With GGA-PBEsol, we obtain for Ca<sub>2</sub>Na<sub>5</sub> (R-3m) a calculated density of 1.21 g/cc, a signed distance to the hull of all other phases (positive above) of 23 meV/atom and an electronic DOS g(E<sub>F</sub>) of 0.75 per eV per atom.

Calculations on Ca3PdAu (P21/c) with r²SCAN yield a calculated density of 5.17 g/cc, a signed distance to the hull of all other phases (positive above) of 28 meV/atom, a crystal binding energy relative to isolated atoms of 3.41 eV/atom and an electronic DOS g(E<sub>F</sub>) of 0.55 per eV per atom.